Compound & Case & Method & Remark & Bond length C-F [Å] & Shortest bond length C-Ru (to the surface) [Å] & Longest bond length C-Ru (to the surface) [Å] & Height above the adsorbate-free surface's top heavy atom [Å] \\
\hline
ruthenium (0001) bearing a complete H adlayer in the fcc positions & C atom (bonded to F, and to 3 Ru of the surface) of intact adsorbed CF, coverage 0.99 per nm² & r2SCAN+rVV10 & at best metastable, as a reacted form is lower; a bond of the surface opens & 1.32 & 2.00 & 2.01 & 1.4 \\